At the PBEsol ΔSCF on r2SCAN geometries level, the complex formed by a substitutional Ga impurity at the Al site and a substitutional Y impurity at the Al site in α-Al2O3 in R-3c (charge 0, atom: Y with 6 O at 2.07 to 2.28 Å, part of the defect) (remark: such values missed their lab check, which had only other elements) shows a core-level Y 3d binding-energy shift (relative to Y on Al's site at charge 0) of -0.01 eV.
At the PBEsol ΔSCF on r2SCAN geometries level, the complex formed by a substitutional La impurity at the Zr site and a substitutional Y impurity at the Zr site in monoclinic ZrO2 in P21/c (charge 0, atom: Y with 7 O at 2.13 to 2.47 Å, part of the defect) (remark: such values missed their lab check, which had only other elements) shows a core-level Y 3d binding-energy shift (relative to Y on Zr's site at charge -1) of 0.45 eV.
At the r2SCAN ΔSCF level, the complex formed by a substitutional Si impurity at the Y site and an O vacancy in cubic Y2O3 in Ia-3 (charge -3, on the Y site with 6 O at 2.25 to 2.33 Å, atom: Y with 5 O at 2.28 to 2.34 Å and 1 Si at 2.82 Å, 2.4 Å from the defect) (remark: such values missed their lab check, which had only other elements) shows a core-level Y 3d binding-energy shift (relative to the same site in the perfect crystal) of -1.49 eV, a core-level Y 3d binding-energy shift (relative to the mean over Y's sites in the perfect crystal) of -1.41 eV, an initial-state part of the Y 3d shift (relative to the same site in the perfect crystal) of -0.81 eV and a final-state (screening) part of the Y 3d shift (relative to the same site in the perfect crystal) of -0.68 eV.
According to r2SCAN ΔSCF, the complex formed by a substitutional Al impurity at the Ti site and a substitutional Y impurity at the Ti site in anatase TiO2 (charge -2, atom: Y with 6 O at 2.10 to 2.25 Å, part of the defect) (remark: such values missed their lab check, which had only other elements) has a core-level Y 3d binding-energy shift (relative to Y on Ti's site at charge -1) of -0.03 eV, an initial-state part of the Y 3d shift (relative to Y on Ti's site at charge -1) of -0.04 eV and a final-state (screening) part of the Y 3d shift (relative to Y on Ti's site at charge -1) of 0.01 eV.